pyrochlore In₂Mn₂O₇ by r2SCAN+rVV10 with independent particles and HSE06's gap, at long wavelengths => long-wavelength birefringence in the independent-particle approximation 0.000, index of refraction n(λ → ∞) at the independent-particle level 2.45
O₅PdSe₂ in C2/c, #15 by r2SCAN with independent particles and HSE06's gap, at long wavelengths => long-wavelength birefringence in the independent-particle approximation 0.039, index of refraction n(λ → ∞) at the independent-particle level 2.03
CaMoO₃ in Pnma, #62 by r2SCAN+U with independent particles and r2SCAN+U's gap, at long wavelengths => long-wavelength birefringence in the independent-particle approximation 0.115, index of refraction n(λ → ∞) at the independent-particle level 2.47
O₄SnZn₂ in R-3, #148 by r2SCAN with independent particles and HSE06's gap, at long wavelengths => long-wavelength birefringence in the independent-particle approximation 0.023, index of refraction n(λ → ∞) at the independent-particle level 1.89; vs experimental value: O4SnZn2 (Fd-3m): refractive index = 2
KTl3Se2 in C2/m by r2SCAN with independent particles and HSE06's gap, at long wavelengths => long-wavelength birefringence in the independent-particle approximation 0.343, index of refraction n(λ → ∞) at the independent-particle level 2.89
AsRb in P2₁2₁2₁, #19 by an independent-particle absorption spectrum (r2SCAN, shifted to HSE06's gap) => long-wavelength birefringence in the independent-particle approximation 0.571, polarization anisotropy of the absorption onset 0.47 eV, index of refraction n(λ → ∞) at the independent-particle level 2.59, ε∞ (IPA) 6.69, calculated energy of the absorption threshold above the fundamental gap 0.02 eV
BaGa2GeS6 in P1 by r2SCAN with independent particles and HSE06's gap, at long wavelengths => long-wavelength birefringence in the independent-particle approximation 0.049, index of refraction n(λ → ∞) at the independent-particle level 2.30
LaO₈RbW₂ in C2/m, #12 by r2SCAN with independent particles and HSE06's gap, at long wavelengths => long-wavelength birefringence in the independent-particle approximation 0.022, index of refraction n(λ → ∞) at the independent-particle level 2.01
α-CsSb in P2₁2₁2₁, #19 by an independent-particle absorption spectrum (r2SCAN, shifted to HSE06's gap) => long-wavelength birefringence in the independent-particle approximation 0.566, polarization anisotropy of the absorption onset 0.61 eV, index of refraction n(λ → ∞) at the independent-particle level 2.69, ε∞ (IPA) 7.23, calculated energy of the absorption threshold above the fundamental gap 0.06 eV
Mg₃Mo₂O₇ in Cc, #9 by r2SCAN+U with independent particles and r2SCAN+U's gap, at long wavelengths => long-wavelength birefringence in the independent-particle approximation 0.383, index of refraction n(λ → ∞) at the independent-particle level 2.43
Li2SnSe3 in Cc by an independent-particle absorption spectrum (r2SCAN, shifted to HSE06's gap) => long-wavelength birefringence in the independent-particle approximation 0.035, polarization anisotropy of the absorption onset 0.18 eV, index of refraction n(λ → ∞) at the independent-particle level 2.32, ε∞ (IPA) 5.38, calculated energy of the absorption threshold above the fundamental gap 0.06 eV
AlInS₃ in P6₁, #169 by r2SCAN+rVV10 with independent particles and HSE06's gap, at long wavelengths => long-wavelength birefringence in the independent-particle approximation 0.005, index of refraction n(λ → ∞) at the independent-particle level 2.29
MgCd4Te5 in I-4 by r2SCAN with independent particles and G0W0's gap, at long wavelengths => long-wavelength birefringence in the independent-particle approximation 0.000, index of refraction n(λ → ∞) at the independent-particle level 2.51
BiCaO₆SrY in P-1, #2 by r2SCAN with independent particles and HSE06's gap, at long wavelengths => long-wavelength birefringence in the independent-particle approximation 0.023, index of refraction n(λ → ∞) at the independent-particle level 1.98
InNaSn₂ in P2₁2₁2₁, #19 by an independent-particle absorption spectrum (r2SCAN, shifted to HSE06's gap) => long-wavelength birefringence in the independent-particle approximation 0.147, polarization anisotropy of the absorption onset 0.22 eV, index of refraction n(λ → ∞) at the independent-particle level 4.59, ε∞ (IPA) 21.02, calculated energy of the absorption threshold above the fundamental gap 0.28 eV
MgZnO2 in P3m1 by r2SCAN with independent particles and HSE06's gap, at long wavelengths => long-wavelength birefringence in the independent-particle approximation 0.001, index of refraction n(λ → ∞) at the independent-particle level 1.77
Cu₃FeNa₄O₈ in R-3m, #166 by r2SCAN+U with independent particles and r2SCAN+U's gap, at long wavelengths => long-wavelength birefringence in the independent-particle approximation 0.511, index of refraction n(λ → ∞) at the independent-particle level 2.67
Al₁₀O₁₆Zn in R3m, #160 by r2SCAN with independent particles and HSE06's gap, at long wavelengths => long-wavelength birefringence in the independent-particle approximation 0.010, index of refraction n(λ → ∞) at the independent-particle level 1.70
HfN₄Zr₂ in Pnma, #62 by r2SCAN with independent particles and HSE06's gap, at long wavelengths => long-wavelength birefringence in the independent-particle approximation 0.143, index of refraction n(λ → ∞) at the independent-particle level 2.92
Rh2O3(II)-type Al₂O₃ by r2SCAN with independent particles and HSE06's gap, at long wavelengths => long-wavelength birefringence in the independent-particle approximation 0.003, index of refraction n(λ → ∞) at the independent-particle level 1.74; vs experimental value: Al2O3 (corundum, R-3c): size of the birefringence = 0.008 (ruby and sapphire varieties); Al2O3 (phase not stated): refractive index = 1.761 (at 589 nm)
GeO₅Sr₃ in I4cm, #108 by r2SCAN with independent particles and HSE06's gap, at long wavelengths => long-wavelength birefringence in the independent-particle approximation 0.017, index of refraction n(λ → ∞) at the independent-particle level 1.81
O₁₂Sc₂W₃ in Pbcn, #60 by r2SCAN with independent particles and HSE06's gap, at long wavelengths => long-wavelength birefringence in the independent-particle approximation 0.009, index of refraction n(λ → ∞) at the independent-particle level 1.78